Calculated properties

Cs3RbSc4S8 (R3m)
functional: PBEsol
remark: doubtful
mh* (harmonic average over directions): 0.546 mₑ

chalcopyrite copper gallium selenide, Ru substitutional on Ga (Ru_Ga), 1/8 substitution
functional: PBEsol
total spin magnetic moment of the cell: 0.985 μB
maximum local spin moment: 0.550 μB

Th3P4-type Np3As4, Ti substitutional on Np (Ti_Np), 8.33% Ti doping
functional: PBEsol
D(E) averaged from about 0.4 eV below to about 0.4 eV above EF: 2.291 states/eV per atom
spin polarization near the Fermi level: 85.30 %
total spin magnetic moment of the cell: 33.51 μB
maximum local spin moment: 2.985 μB

Na3Ba3As2Bi, (10-10) film, about 7 Å thick (on the ordered crystal's own axes), with Sr for the outermost Ba
functional: HLE17
calculated lowest direct band-gap energy E_dir: 0.573 eV

SnMoO4 (I41md)
functional: r2SCAN
remark: not the ground state
magnetic moment per atom: 0.33 μB/atom

Ga2PAs, (0001) film, about 13 Å thick, with aluminum in place of the outermost gallium
functional: LDA
D(E) averaged from about 0.2 eV below to about 0.2 eV above EF: 0.602 states/eV per atom

SrAs (P-6m2)
functional: HSE06
calculated maximum gap around the Fermi energy: 0.625 eV
calculated energy gap between occupied and unoccupied states: 0.625 eV

Zr6PtSb2 (P31m)
functional: HSE12
D(E) averaged from about 0.4 eV below to about 0.4 eV above EF: 0.431 states/eV per atom

Na2Li4W3O12 (P-1)
functional: r2SCAN
calculated bandgap energy: 5.68 eV

Sn6Ge5Si (P3m1), Ga substitutional on Sn (Ga_Sn) (site 4 of 6), 1/24 substitution
functional: r2SCAN+D3(BJ)
energy of substitution: -0.38 eV

GaAl5N4P2 (Cm), S substitutional on P (S_P) (site 2 of 2), 1/8 substitution
functional: PBEsol
calculated maximum gap around the Fermi energy: 0.319 eV
calculated energy gap between occupied and unoccupied states: 0.000 eV

TiIrAl2 (100) (I-4m2), 5.8 Å slab
functional: r2SCAN+SOC
workfunction: 4.31 eV